Simulation summary

1. tetragonal (P42/nmc) Hf0.5Zr0.5O2 with Tb on 6.25% of the cation sites and compensating vacancies on 1.56% of the O sites, stress-free, one quasi-random Hf15Zr15Tb2O63 cell: r²SCAN (remark: not checked against measurements) ⟨ε_∞⟩ 4.86
2. Hf0.5Zr0.5O2, tetragonal, S.G. P42/nmc, cation sites 3.12% Ge and 3.12% Ce, no applied stress, one SQS realization with cell contents Hf15Zr15GeCeO64: LDA (remark: not checked against measurements) ⟨ε_∞⟩ 5.47
3. polar orthorhombic (Pca21) HfO2 with Ag on 6.25% of the cation sites and compensating vacancies on 4.69% of the O sites, stress-free, one quasi-random Hf30Ag2O61 cell: r²SCAN (remark: not checked against measurements) ⟨ε_∞⟩ 4.69
4. HfO2:(Ca,Ta) in the polar Pca2₁ phase, on 3.12% and 6.25% of cation sites respectively, no applied stress, one SQS realization with cell contents Hf29Ta2CaO64: r²SCAN (remark: not checked against measurements) ⟨ε_∞⟩ 4.74
5. HfO2 with the monoclinic P21/c structure and dual cation substitution by Mg (3.12%) and Ta (6.25%), no applied stress, one SQS realization with cell contents Hf29Ta2MgO64: LDA (remark: not checked against measurements) ⟨ε_∞⟩ 5.02
6. tetragonal (P42/nmc) Hf0.75Zr0.25O2 doped with 3.12 at.% Ti (cation basis), no applied stress, one SQS realization with cell contents Hf23Zr8TiO64: r²SCAN (remark: not checked against measurements) ⟨ε_∞⟩ 4.86
7. tetragonal (P42/nmc) Hf0.25Zr0.75O2 with La on 6.25% of the cation sites and compensating vacancies on 1.56% of the O sites, stress-free, one quasi-random Zr23Hf7La2O63 cell: r²SCAN (remark: not checked against measurements; the tetragonal cell is distorted, and is tetragonal only on average) ⟨ε_∞⟩ 4.91
8. monoclinic (P21/c) Hf0.5Zr0.5O2 with Al on 3.12% of the cation sites and P on 3.12% of the cation sites, stress-free, one quasi-random Hf15Zr15AlPO64 cell: r²SCAN (remark: not checked against measurements) ⟨ε_∞⟩ 4.58
9. polar orthorhombic (Pca21) Hf0.5Zr0.5O2 with Ba on 3.12% of the cation sites and Ta on 6.25% of the cation sites, stress-free, one quasi-random Zr15Hf14Ta2BaO64 cell: LDA (remark: not checked against measurements) ⟨ε_∞⟩ 5.40
10. polar orthorhombic (Pca21) Hf0.5Zr0.5O2 with Y on 3.12% of the cation sites and P on 3.12% of the cation sites, stress-free, one quasi-random Hf15Zr15YPO64 cell: HSE (remark: not checked against measurements) ⟨ε_∞⟩ 4.46
11. polar orthorhombic (Pca21) Hf0.75Zr0.25O2 with Sc on 12.5% of the cation sites and compensating vacancies on 3.12% of the O sites, stress-free, one quasi-random Hf21Zr7Sc4O62 cell: r2SCAN+rVV10 (remark: not checked against measurements) ⟨ε_∞⟩ 4.73
12. Hf0.5Zr0.5O2, tetragonal, S.G. P42/nmc, cation sites 9.38% Y and 9.38% V, no applied stress, one SQS realization with cell contents Hf13Zr13Y3V3O64: r²SCAN (remark: not checked against measurements) ⟨ε_∞⟩ 4.98
13. t-phase HfO2 (P42/nmc) with 12.5% Gd (cation-site basis) and 3.12% compensating O vacancies (O-site basis), epitaxially strained to the (111) plane of the polar phase at 0% biaxial strain, in its own lowest-energy orientation, single Hf28Gd4O62 SQS: LDA (remark: not checked against measurements; the tetragonal cell is distorted, and is tetragonal only on average) ⟨ε_∞⟩ 5.08
14. HfO2, tetragonal, S.G. P42/nmc, cation sites 6.25% Al and 3.12% W, no applied stress, one SQS realization with cell contents Hf29Al2WO64: LDA (remark: not checked against measurements; the tetragonal cell is distorted, and is tetragonal only on average) ⟨ε_∞⟩ 5.12
15. tetragonal (P42/nmc) HfO2 with Sr on 6.25% of the cation sites and Ta on 12.5% of the cation sites, stress-free, one quasi-random Hf26Ta4Sr2O64 cell: GGA-PBEsol (remark: not checked against measurements; the tetragonal cell is distorted, and is tetragonal only on average) ⟨ε_∞⟩ 5.26
16. Y,H-codoped t-Hf0.5Zr0.5O2 (P42/nmc) with 6.25% Y on the cation sublattice and 3.12% H on the anion sublattice, no applied stress, one SQS realization with cell contents Hf15Zr15Y2O62H2: LDA (remark: not checked against measurements) ⟨ε_∞⟩ 5.39